{"compound": "HgSe", "system": "neutral Hg vacancy in a sheet, 32-atom cell", "method": "HSE03", "IP [eV]": 5.7}
{"compound": "NiPt2Zr3", "space_group": "P2_1/m, no. 11", "method": "HSE06", "remark": "doubtful: it includes the strain energy of another functional's geometry", "formation energy [eV per atom]": -1.0}